Ca<sub>3</sub>Sn<sub>2</sub>PbTe<sub>6</sub> in C2/m (+1% isotropic strain within the (001) plane) was studied in DFT (PBEsol) (remark: without LO-TO splitting), where its highest optical phonon frequency at Γ equals 163 1/cm.

Experiment gives AlP (zincblende, F-43m) a zone-centre TO phonon of 54.5 meV. rock-salt AlP was studied in DFT (PBEsol) (remark: without LO-TO splitting), where its highest optical phonon frequency at Γ equals 248 1/cm.

Within SOGGA, Sc<sub>2</sub>RuPt in P4/mmm (+1% isotropic strain within the (100) plane) (remark: without LO-TO splitting) is found to have a highest optical phonon frequency at Γ of 331 1/cm.

VS<sub>2</sub>IBr in P-1 (at the lattice parameters of NbS<sub>2</sub>IBr) was studied in MACE-MPA-0+D3(BJ) (machine-learned potential) (remark: without LO-TO splitting), where its highest optical phonon frequency at Γ equals 556 1/cm.